First-principles data

r²SCAN on r²SCAN+rVV10 geometries run on bare non-crystalline InGaZnO4, Cl atom (bonded to Al, and to In of the surface) of intact adsorbed AlCl3, coverage 0.86 per nm² (remark: one small patch, and a learned potential made the glass) finished: Bader charge of Cl (ground state) = -0.73 e, Bader charge of Cl (with the core hole, counting its charge) = 0.01 e, adsorbate's gain of Bader electrons with the core hole (which overstates the charge transfer) = 0.23
r²SCAN on r²SCAN+rVV10 geometries run on bare Ir(111), Cl atom (in Cl3Hf; bonded to Hf; one of 2 alike) of the adsorbed product of the step HfCl4 → HfCl3* + Cl*, coverage 0.98 per nm² (remark: the product may have lower forms) finished: Bader charge of Cl (ground state) = -0.60 e, Bader charge of Cl (with the core hole, counting its charge) = 0.05 e, adsorbate's gain of Bader electrons with the core hole (which overstates the charge transfer) = 0.59, range of the initial-state Cl 2p3/2 shifts over the like atoms (highest less lowest) = 0.10 eV
r²SCAN on r²SCAN+rVV10 geometries run on CoSi2(111) without adsorbates, its outer trilayer consisting of one Co plane between two Si planes, Cl atom (bonded to Si of the surface) of reacted TaCl5 (split into Cl3Ta (on Co and Si), Cl (on Si) and Cl (on Co and Si)), coverage 0.91 per nm² (remark: other products may be lower) finished: Bader charge of Cl (ground state) = -0.74 e, Bader charge of Cl (with the core hole, counting its charge) = -0.06 e, adsorbate's gain of Bader electrons with the core hole (which overstates the charge transfer) = 0.50
r²SCAN on r²SCAN+rVV10 geometries run on clean Si(100)-p(2×2) with buckled dimers, Cl atom (bonded to Si of the surface) of the adsorbed product of the step MoO2Cl2 → MoO2Cl* + Cl*, coverage 0.85 per nm² (remark: the product may have lower forms) finished: Bader charge of Cl (ground state) = -0.76 e
r²SCAN on r²SCAN+rVV10 geometries run on (-111)-oriented monoclinic HfO2 after surface hydroxylation (2.3 × 10¹⁴ terminal and 2.3 × 10¹⁴ bridging OH groups/cm²), Cl atom (in Cl2HHfO; bonded to Hf, and to Hf of the surface) of the adsorbed product of the step O-HfCl3* + H2O → O-HfCl2(OH)* + HCl (earlier: HfCl4 binds at O-H and loses Cl as HCl), coverage 0.76 per nm² (remark: the product may have lower forms) finished: Bader charge of Cl (ground state) = -0.71 e, Bader charge of Cl (with the core hole, counting its charge) = 0.03 e, adsorbate's gain of Bader electrons with the core hole (which overstates the charge transfer) = 0.22
r²SCAN on r²SCAN+rVV10 geometries run on hydroxylated m-ZrO2(-111) at a bridging OH coverage of 4.5 nm⁻², Cl atom (bonded to O and Zr of the surface; accepting an H bond from O) of reacted Cl2 (split into Cl (on Zr) and ClHO (with OH from the slab, on Zr)), coverage 0.75 per nm² (remark: other products may be lower; less sure, as electrons probably drifted into a level that the hole pulls down) finished: Bader charge of Cl (with the core hole, counting its charge) = 0.47 e, adsorbate's gain of Bader electrons with the core hole (which overstates the charge transfer) = 0.51
r²SCAN on r²SCAN+rVV10 geometries run on clean (100) surface of TiN, Cl atom (bonded to Ta) of intact adsorbed TaCl5, coverage 0.86 per nm² finished: Bader charge of Cl (ground state) = -0.61 e
DFT (r2SCAN) run on beta-Ga2O3 (C2/m), C on O's site next to Cl on O's site, charge -1, on the O site with 4 Ga at 1.87 to 2.07 Å and the O site with 3 Ga at 1.84 to 1.94 Å, atom: Cl with 3 Ga at 2.20 to 2.50 Å and 2 O at 2.79 Å, part of the defect finished: Bader charge of Cl (ground state) = -0.66 e